Compound  System  Functional  Remark  Result
ferroelectric orthorhombic phase of HfO$_2$ with 12.5% Si on cation sites, the dopants filling neighbouring cation layers perpendicular to [100] one after another  uniform switching with interconversion of polar and spacer layers, Hf$_{28}$Si$_4$O$_{64}$ supercell, no external stress  HSE06 on r2SCAN+rVV10 geometries  not checked against measurements; may be too low, as this method's own top may lie elsewhere  barrier height for polarization switching 29.3 meV per formula unit
dissociation of adsorbed SiHF$_3$ into adsorbed SiF$_3$ and H on the Si/Ti-terminated Ti$_5$Si$_3$(0001) surface  -  r2SCAN+rVV10//rev-vdW-DF2  the same calculation in rev-vdW-DF2 missed its lab check; run without spin, with rev-vdW-DF2's change with spin added; the program warned about an electronic state; the barrier may be too low, as DFT didn't follow the whole path; it probably has a faster way to split  transition-state energy relative to the adsorbed reactant 0.43 eV; E$_{TS}$ relative to the gas-phase reactant -1.67 eV